First-principles data

- the reaction Ru(EtCp)2(g) + 5/2 (CH3)3CNH2(g) → Ru(s) + 43/4 C2H4(g) + 5/2 HCN(g): RPBE//rev-vdW-DF2 (remark: this method missed its lab check, putting depositions too far uphill) reaction energy without zero-point or thermal corrections 9.77 eV, Gibbs reaction energy at 200 °C, all gases at 1 bar each 0.95 eV, Gibbs reaction energy at 300 °C, all gases at 1 bar each -0.68 eV, Gibbs reaction energy at 400 °C, all gases at 1 bar each -2.28 eV
- molybdenum film growth reaction MoO2F2(g) + 3 CH3CH(CH3)OH(g) → Mo(s) + 3 CH3C(CH3)O(g) + 2 H2O(g) + 2 HF(g): RPBE//rev-vdW-DF2 (remark: this method missed its lab check, putting depositions too far uphill) reaction energy without zero-point or thermal corrections 2.49 eV, Gibbs reaction energy at 200 °C, all gases at 1 bar each -0.01 eV, Gibbs reaction energy at 300 °C, all gases at 1 bar each -0.48 eV, Gibbs reaction energy at 400 °C, all gases at 1 bar each -0.95 eV
- reaction 1/2 [RhCl(CO)2]2(g) → Rh(s) + 1/2 Cl2(g) + 2 CO(g): r²SCAN+rVV10//rev-vdW-DF2 (remark: this method missed its lab check, putting depositions too far uphill) reaction energy without zero-point or thermal corrections 2.71 eV, Gibbs reaction energy at 200 °C, all gases at 1 bar each 1.27 eV, Gibbs reaction energy at 300 °C, all gases at 1 bar each 0.99 eV, Gibbs reaction energy at 400 °C, all gases at 1 bar each 0.72 eV
- reaction Ir(MeCp)(cod)(g) + 28 HCOOH(g) → Ir(s) + 42 CO(g) + 47/2 H2(g) + 14 H2O(g), cod: 1,5-cyclooctadiene: r²SCAN+rVV10//rev-vdW-DF2 (remark: this method missed its lab check, putting depositions too far uphill) reaction energy without zero-point or thermal corrections 49.28 eV, Gibbs reaction energy at 200 °C, all gases at 1 bar each 7.69 eV, Gibbs reaction energy at 300 °C, all gases at 1 bar each 0.52 eV, Gibbs reaction energy at 400 °C, all gases at 1 bar each -6.68 eV